Simulation summary

a parallel bilayer of GaS with its upper layer shifted 1/6 of the cell's long diagonal from AbbA AbbA stacking (at -4% biaxial strain, sites lettered from the bottom, anions in capitals, AbbA BccB is at 1/3) was studied in r2SCAN+rVV10 (remark: not checked against measurements), where its energy relative to AbbA BccB stacking equals 32.54 meV per unit cell, its interlayer spacing between the facing atomic planes equals 3.545 Å and its electrostatic potential step (vacuum above minus below) equals -1.6 mV.